B3As2Sb (space group Imm2), +1.2% biaxial strain in the (010) plane by TASK -> calculated lowest direct band-gap energy E$_{dir}$ 1.849 eV